Calculated properties

[HSE06 hybrid DFT] ScIn3Bi2O4 in Amm2 (remark: doubtful: the cell and its end members may not have kept one structure): energy of mixing from Sc2BiO2 and In2BiO2 in the I4/mmm structure = 4.069 meV/atom